Formula	Symmetry	System	observed	Theory	Remark	Result
MgSnTe2	R-3m	under 0.5 GPa	-	rSCAN	-	mean density of states in a window of roughly ±0.2 eV centred on EF 0.017 states/eV per atom
HgIn4Sb4S	R3m	-	-	DFT (r2SCAN)	without LO-TO splitting	highest phonon wavenumber at q = 0 (without LO–TO splitting) 299 cm-1
GeO	P4/nmm	-	-	optB88-vdW	-	cell volume per atom 15.2 Å3/atom
LiAgZnSiSe4	I-4	-	-	DFT (LDA)	-	frequency of the lowest Γ-point optical mode (negative values denote imaginary frequencies) 41.25 cm-1
MgSn3	Pm-3m	-	-	DFT-PBEsol	-	frequency of the lowest Γ-point optical mode (negative values denote imaginary frequencies) 44.27 cm-1
ordered Sc0.5Ga0.5N	Cm	uniaxial strain ∥ [010]: +2%, transverse dimensions constant	-	DFT (r2SCAN)	without LO-TO splitting	highest phonon wavenumber at q = 0 (without LO–TO splitting) 686 cm-1
LaCuO2	P6_3/mmc	+1% equibiaxial strain in (0001)	-	DFT (r2SCAN)	-	E_strained − E_unstrained 1.760 meV atom⁻¹; average in-plane stress (σxx + σyy)/2 (tensile > 0) 1.688 GPa
W3Mo	Ama2	-	-	DFT (r2SCAN)	doubtful	mean density of states in a window of roughly ±0.2 eV centred on EF 0.326 states/eV per atom
CrGa2	P6/mmm	-	-	SCAN	-	magnetic moment per atom 1.11 μB per atom
SrP3	C2/m	-	-	hybrid DFT (HSE06)	-	ΔEf -0.72 eV per atom
ordered La2Se2.75S0.25	Pm	-	-	hybrid DFT (HSE06)	-	ΔEf -2.31 eV per atom
ordered Mg0.25Hg0.75S0.25Se0.5Te0.25	Cm	+2.4% equibiaxial strain in (100)	-	DFT-PBEsol	-	cell volume per atom 29.3 Å3/atom
CaRu2SiGe	I4mm	fixed CaCo2SiGe cell	-	optPBE-vdW	-	mean density of states in a window of roughly ±0.2 eV centred on EF 0.679 states/eV per atom
Rb2FeBr4	I4/mmm	-	-	DFT-PBEsol	not the ground state	ΔEf -1.27 eV per atom
TaGa	P21/m	-	-	optPBE-vdW	-	cell volume per atom 16.6 Å3/atom
Hf2TaTi3N6	R32	-	-	SevenNet-l3i5 (machine-learned potential)	-	frequency of the lowest Γ-point optical mode (negative values denote imaginary frequencies) 89.94 cm-1
ordered Cs0.5Rb0.25K0.25I	Cmmm	-	-	hybrid DFT (HSE06)	-	bulk modulus B0 9 GPa
Al4BP5	R3m	-	-	PET-OMAD-S (machine-learned potential)	-	bulk modulus B0 90 GPa
RbAlTe2	C2/c	fixed CsAlTe2 cell	-	LC-ωPBE	-	calculated band-gap energy 7.05 eV
YAlF6	Fm-3m	+3% equibiaxial strain in (001)	-	DFT-PBEsol	-	εs 6.1
Ni2Ga2Sn	P-3m1	-	-	SCAN+rVV10	-	ΔEf -0.28 eV per atom
rock-salt MgSe	Fm-3m	-3% biaxial strain in the (001) plane, other dimensions held	unstrained MgSe (zinc blende, F-43m): band gap 4.05 eV (300 K)	QSGW	-	calculated direct band gap 4.954 eV
L12 TiPd3	-	-0.75% equibiaxial strain in (111)	-	r2SCAN+rVV10	-	Fermi-surface average of vF 2.348 10⁵ m/s; E_strained − E_unstrained 2.312 meV atom⁻¹; average in-plane stress (σxx + σyy)/2 (tensile > 0) -3.260 GPa
K2TiCl2I4	C2/m	-	-	evGW@r2SCAN	-	calculated direct band gap 3.800 eV